Simulation summary

(1̄11)-oriented monoclinic HfO₂ after surface hydroxylation (2.3 × 10¹⁴ terminal and 2.3 × 10¹⁴ bridging OH groups/cm²), surface O atom (bonded to 2 Hf, and to Hf of the adsorbate; 0.7 Å below the adsorbate-free surface's top heavy atom) beside the adsorbed product of the step O-H* + O-HfBr3* → (O)2HfBr2* + HBr (earlier: HfBr4 binds at O-H and loses Br as HBr), 0.76 nm⁻² coverage by r²SCAN+rVV10 (remark: the product may have lower forms) → shortest O–Hf bond length 2.10 angstrom, maximum O–Hf bond length 2.14 angstrom, d(O–Hf_ads) 2.02 angstrom